Q: What does r2SCAN give for Pb4Zr3TiO12 (I4mm)?
A: The percent change of axes for 1 percent of volume (a) is 0.18 and the percent change of axes for 1 percent of volume (c) is 0.65.

Q: What does r2SCAN + SOC give for electrons in GaAlO3 (R32)?
A: The Seebeck coefficient at 900 K (doping 1e+18 per cm³) is -499 μV/K, the Seebeck coefficient at 900 K (doping 1e+19 per cm³) is -303 μV/K and the Seebeck coefficient at 900 K (doping 1e+20 per cm³) is -129 μV/K.

Task: estimate the r2SCAN + SOC result for positive charge carriers (holes) in antifluorite magnesium silicide (remark: The undoped crystal's own electrons and holes change the coefficient by 10 μV/K or more up to 10¹⁹ per cm³ at 600 K and up to 10¹⁹ at 900 K, and the second set's often at heavier doping and lower temperature too. Those values, of which some even have their sign reversed, hang on the gap, and on giving electrons and holes the same relaxation time. r2SCAN usually makes a gap too narrow. HSE06 gives these bands a gap of 0.55 eV).
Answer: Seebeck coefficient at 300 K (doping 1e+18 per cm³) 564 μV/K, Seebeck coefficient at 300 K (doping 1e+19 per cm³) 367 μV/K, Seebeck coefficient at 300 K (doping 1e+20 per cm³) 179 μV/K and Seebeck coefficient at 300 K (doping 1e+21 per cm³) 48 μV/K

Q: What does r2SCAN + SOC give for free carriers (electrons) in BeHgS2 (Pna21)?
A: The Seebeck coefficient at 900 K (doping 1e+18 per cm³) is -474 μV/K, the Seebeck coefficient at 900 K (doping 1e+19 per cm³) is -280 μV/K and the Seebeck coefficient at 900 K (doping 1e+20 per cm³) is -118 μV/K.

Task: estimate the r2SCAN and r2SCAN+rVV10 result for CdSe (cadmium selenide) (P42/mnm) (remark: has imaginary modes).
Answer: electronic permittivity 6.06, ionic permittivity 3.09, refractive index 2.46, birefringence 0.046, reflectance below the gap 0.178 and electronic polarisability 8.94 Å³ per formula unit
In the lab, CdSe (P63mc) shows an electronic permittivity of 6.2, a refractive index of 2.5 (infrared transparency range) and a size of the birefringence of 0.0195 (single crystal, at 2600 nm).

Task: estimate the r2SCAN result for Al2CTe (I-42d) (at 600 K).
Answer: lattice thermal conductivity (a) 9.1 W/(m K), lattice thermal conductivity (b) 9.1 W/(m K) and lattice thermal conductivity (c) 10 W/(m K)

Task: estimate the r2SCAN result for Nb5N6 (P63/mcm).
Answer: superconducting gap 3.9 meV, gap spread 15 %, London penetration depth 100 nm, coherence length 6.9 nm, Sommerfeld coefficient with phonon enhancement 24 mJ/(K² mol of formula units) and states of both spins at Fermi level 0.43 per eV per atom

Q: What does r2SCAN+rVV10 give for MgTe (F-43m)?
A: The isochoric specific heat at 298 K is 0.308 J/(g K).